{"formula": "gas-phase ion-pair formation e⁻ + 1-C4H8 → allyl⁺ + CH3⁻ + e⁻", "case": "parent molecule: 1-butene, allyl: allyl radical", "xc": "PBE0-D3(BJ)//ωB97X-D3(BJ)", "remark": "not checked against measurements", "thermodynamic threshold energy at 0 K [eV]": 11.30}
{"formula": "dissociative electron ionisation of isolated SnF(NH2)2 (products: SnF(NH2), NH2⁺, 2 e⁻)", "xc": "CCSD(T)//ωB97X-D3(BJ)", "remark": "not checked against measurements", "thermodynamic threshold energy at 0 K [eV]": 12.23}